Task: estimate the ωB97X-D3(BJ) result for gaseous ZnCl(hfac) (name: chloro(hexafluoroacetylacetonato)zinc).
Answer: d(Zn–Cl) 2.105 angstrom, center-to-ligand Zn-O separation 1.947 angstrom, smallest ∠(Cl–Zn–O) 133 degrees, ∠(Cl–Zn–O)_max 134 degrees and θ(O–Zn–O) 93 degrees

Q: What does ωB97X-D3(BJ) give for gaseous ZnCl(OiPr)⁺ (doublet, cation of: chloro(isopropoxo)zinc) (remark: the ion is at best metastable)?
A: The d(Zn–Cl) is 2.045 angstrom, the d(Zn–O) is 1.887 angstrom and the Cl–Zn–O angle is 179 degrees.

Task: estimate the ωB97X-D3(BJ) result for an intermediate of the gas-phase ligand exchange ZnCl2 + AlI3 → ZnClI + AlClI2 (singlet, with both the old and the new bonds).
Answer: length of the Zn–Cl bond that is cleaved in the reaction 2.52 angstrom, Zn-Cl Mayer bond order (bond broken by the reaction) 0.39, length of the Al–I bond that is cleaved in the reaction 2.56 angstrom, Al-I Mayer bond order (bond broken by the reaction) 0.80, Zn-I internuclear distance for the bond formed in going from reactants to products 2.69 angstrom and Zn-I MBO (bond formed on reaction) 0.58

Q: What does PBE0-D3(BJ) give for gaseous ZnCl(StBu)?
A: The d_Zn-Cl (central atom-ligand bond) is 2.084 angstrom, the d_Zn-S (central atom-ligand bond) is 2.132 angstrom, the partial charge on the central Zn from IAO population analysis is 1.24 e and the q_Bader(Zn), central atom is 0.96 e.

Task: estimate the PBE0-D3(BJ) result for gaseous [ZnClI]2.
Answer: d_Zn-Cl (central atom-ligand bond) 2.285 angstrom, d_Zn-I (central atom-ligand bond) 2.410 angstrom, partial charge on the central Zn from IAO population analysis 1.27 e, q_Bader(Zn), central atom 0.99 e and spacing between the two central atoms 3.127 angstrom

Q: What does ωB97X-D3(BJ) give for the first-order saddle point on the gas-phase ligand-exchange pathway from IrCl3 + Zn(C2H5)2 to Ir(C2H5)Cl2 + Zn(C2H5)Cl (triplet path)?
A: The forming Zn–Cl bond length is 3.70 angstrom and the Mayer bond order of the forming Zn-Cl bond is 0.07.

Task: estimate the PBE0-D3(BJ) result for gaseous ZnCl(OSiMe3).
Answer: d_Zn-Cl (central atom-ligand bond) 2.063 angstrom, d_Zn-O (central atom-ligand bond) 1.740 angstrom, partial charge on the central Zn from IAO population analysis 1.40 e and q_Bader(Zn), central atom 1.19 e

Q: What does ωB97X-D3(BJ) give for gaseous ZnCl(NMe2) (name: chloro(dimethylamido)zinc)?
A: The d(Zn–Cl) is 2.093 angstrom, the d(Zn–N) is 1.798 angstrom and the Cl–Zn–N angle is 180 degrees.